DFT results

| formula | case | functional | remark | nuclear quadrupole coupling constant C_Q of ¹⁷O [MHz] |
|---|---|---|---|---|
| amorphous form of InGaZnO4 | O atom (bonded to 1 In and 3 Zn; 3.93 Å from the defect) at interstitial H (charge +1; as a hydroxyl; nearest metals Ga at 2.5 Å, Zn at 2.5 Å, Zn at 2.7 Å, Ga at 2.8 Å and Ga at 3.0 Å) | HSE06 on r²SCAN geometries | such values missed their lab check; a learned potential made the glass; includes a lasting rearrangement of the glass | 3.35 |